In3TlMg6 (#11) was studied in DFT-r2SCAN, where its mean atomic volume equals 23 Å³/atom.

The (110) surface of YNiSi2 (Cmcm) (no spin) was studied in DFT-r2SCAN, where its surface energy per unit area equals 1.6 J/m2.

TiAlN2 (#166) was studied in r2SCAN with the coupling to phonons, where its Sommerfeld coefficient γ (r2SCAN, SOC-corrected where applicable) equals 4.44 mJ/(mol K²).

BiHf2 (#139) was studied in r2SCAN+rVV10, where its D_calc equals 13.66 g/cm^3, its formation energy with respect to competing phases equals 77 meV per atom, its atomisation energy per atom equals 5.47 eV per atom and its D(EF) equals 0.74 per eV per atom.

BeZn3Te4 (#215) was studied in HSEsol, of the electrons alone, at long wavelengths, where its birefringence equals 0.000 and its refractive index n equals 2.706.

The (110) surface of PtSrGe (#198) was studied in r2SCAN+rVV10, where its work function φ equals 2.6 eV.

Au4Fe (#87) was studied in DFT-r2SCAN, where its formation energy from the elements equals 0.1 eV per atom.

Within DFT-r2SCAN, CoK6Se4 (#186) is found to have a D_calc of 2.87 g/cm^3, a formation energy with respect to competing phases of -4 meV per atom and an atomisation energy per atom of 2.99 eV per atom.

Within r2SCAN+rVV10, BiTl2SbTe4 (#10) is found to have a computed band-gap energy of 0.3 eV.

Within DFT-r2SCAN, InBiO2 (#194) is found to have a formation energy from the elements of -1.4 eV per atom.

Within r2SCAN, quasi-harmonic to first order, CrFe2As6 (P2/m) is found to have a r²SCAN orientation-averaged coefficient of linear thermal expansion at 300 K of 11.0 ppm/°C, an average linear thermal expansion coefficient from 300 to 1000 K calculated with r2SCAN of 12.3 ppm/°C, a Grüneisen γ (300 K, r²SCAN) of 1.42 and an αV BT (300 K, r²SCAN) of 3.36 MPa/K.

thortveitite-type In2Ge2O7 (C2/m) was studied in r2SCAN+rVV10, where its magnetic moment equals 0.0 μB/atom.

NdSiSe3 (#14) was studied in DFT-HSE06 (remark: 4f levels left out), where its computed band-gap energy equals 2.7 eV.

Experimentally, ZnSiP2 (chalcopyrite, I-42d) has a band gap of 2.07 eV (pseudodirect). Within DFT-r2SCAN, zinc silicon phosphide (#115) is found to have a computed band-gap energy of 1.0 eV.

TiVC2 (R-3m) was studied in linear response in r2SCAN, where its EPC constant λ calculated with r2SCAN equals 0.57.

Within DFT-r2SCAN, Pb3SiO8 (Immm) is found to have a computed band-gap energy of 0.0 eV.

AgRhZr4 (#123) was studied in DFT-r2SCAN, where its shear modulus equals 47 GPa and its Young modulus equals 125 GPa.

In the lab, Nb2SnC (P63/mmc) shows a Young's modulus of 216 GPa (211 MAX phase). Nb2SnC MAX phase (P63/mmc) was studied in DFT-r2SCAN, where its shear modulus equals 84 GPa and its Young modulus equals 215 GPa.

Within r2SCAN+rVV10, Ga2La2Se (#166) is found to have a mean atomic volume of 26 Å³/atom.

CuIr4 (#87) was studied in DFT-r2SCAN, where its mean atomic volume equals 14 Å³/atom.

ScNb2O6 (P42/mnm) was studied in DFT-r2SCAN, where its bulk modulus B equals 213 GPa.

The (100) surface of CuCsSe2 (#14) was studied in DFT-r2SCAN, where its surface energy per unit area equals 0.1 J/m2.

infinite-layer SrFeO2 (P4/mmm) was studied in r2SCAN+U, where its magnetic moment equals 0.0 μB/atom.

Within HSE06 with spin-orbit coupling where it matters, at 300 K, RuLaCa2O6 (#7) (remark: without spin-orbit coupling) is found to have a density of states effective mass of holes calculated with the HSE06 hybrid functional of 4.61 m₀.

CdMg4Se5 (#36) (temperature: 300) was studied in derived from AMSET without the carriers' screening of phonons (r2SCAN's bands fitted to HSE06's, with spin-orbit coupling), and from the phonons' Boltzmann equation (r2SCAN), where its dimensionless figure of merit at 900 K, optimised over electron concentration, with the phonon thermal conductivity scaled from 300 K equals 0.163.

In experiments on SnInAgS4 (cubic, Fd-3m), the density is 4.91 g/cm³. Within DFT-r2SCAN, SnInAgS4 (#74) is found to have a D_calc of 4.92 g/cm^3, a formation energy with respect to competing phases of -22 meV per atom and an atomisation energy per atom of 3.45 eV per atom.

Nb2Sr6O11 (#1) was studied in DFT-HSE06 (remark: without LO-TO splitting), where its highest Γ-point phonon frequency equals 796 cm^-1.

Within DFT-r2SCAN, α-VCuO3 is found to have a mean atomic volume of 11 Å³/atom.

Within r2SCAN+rVV10, Hg2GeSiAs4 (#82) is found to have a shear modulus of 33 GPa and a Young modulus of 84 GPa.

HfTeSe4 (P2/m) was studied in r2SCAN+rVV10, where its maximum directional lattice thermal conductivity at 300 K from the Boltzmann transport equation with r2SCAN equals 6.05 W/mK.

Within DFT-r2SCAN, Ni9MgLa2 (#160) is found to have a D_calc of 8.04 g/cm^3, a formation energy with respect to competing phases of 4 meV per atom, an atomisation energy per atom of 4.52 eV per atom and a D(EF) of 0.72 per eV per atom.

kesterite copper zinc germanium sulfide was studied in r2SCAN+rVV10, where its bulk modulus B equals 87 GPa.